| crystal | system | method | remark | charge-state transition level (0/−) referenced to the VBM [eV] | charge-state transition level (0/−) under the CBM [eV] |
|---|---|---|---|---|---|
| Y3Al5O12 garnet | Cl(O) | HSE06 | a lower state may be missing; a charge may not be stable; the carriers may be the host's own; the host's gap may be too narrow; this method missed its lab check | 6.07 | 0.22 |